Compound & Symmetry & Functional & Result \\
\hline
hexagonal In2Pt4YCa & P-6m2, No. 187 & WC & average DOS within approximately ±0.2 eV of the Fermi level 0.402 states/eV per atom \\
rhombohedral GaSCl & R3m, No. 160 & r2SCAN+D3(BJ) & softest optical mode frequency at q = 0 (negative if unstable) 64.98 1/cm; average lattice thermal conductivity at 300 K 5.743 W/(m K); 300 K lattice thermal conductivity (LTC) transverse to the c axis 7.830 W/(m K); directionally averaged lattice thermal conductivity at 300 K without isotope scattering 5.911 W/(m K) \\